DFT results

Task: estimate the r2SCAN result for an oxygen interstitial complexed with substitutional silicon on the hafnium site (O$_{i}$–Si$_{Hf}$) in ordered Hf$_{0.5}$Zr$_{0.5}$O$_{2}$ in #7 (polar orthorhombic phase, Hf and Zr in alternate (001) planes, charge -2, on the O site with 2 Hf at 2.04 to 2.13 Å and 1 Zr at 2.17 Å and the O site with 2 Zr at 2.03 to 2.16 Å and 1 Hf at 2.13 Å, atom: O with 1 Si at 1.66 Å, 1 Hf at 2.18 Å and 1 Zr at 2.24 Å, part of the defect).
Answer: net Bader charge on O in the ground state -1.48 e

Q: What does RPBE//rev-vdW-DF2 give for the decomposition of surface-bound PFO to surface-bound PO and fluorine adatom on Rh(211) (remark: not checked against measurements)?
A: The energy change of the surface reaction, each species adsorbed on its own is -0.39 eV.

Task: estimate the harmonic transition-state theory on rev-vdW-DF2 result for SiI$_{3}$OC(CH$_{3}$)(CHC(CH$_{3}$)(O))* → SiI$_{2}$OC(CH$_{3}$)(CHC(CH$_{3}$)(O))* + I* on the Ru/Si-terminated (110) surface of CsCl-type RuSi (remark: this method missed its lab check on barriers; it probably has a faster way to split).
Answer: log10 k$_{b}$ (s⁻¹ per site, unit coverages) at 300 °C -5.5 and log10 of the probability of reaction per surface impingement from the gas at 300 °C 0.0

Q: What does HSE06 at r²SCAN's lattice give for an interstitial hydrogen atom complexed with substitutional zirconium on the aluminum site (H$_{i}$–Zr$_{Al}$) in α-Al$_{2}$O$_{3}$ in #167 (C3-symmetric defect with net charge -2)?
A: The H–Al bond length at the defect is 1.623 Å.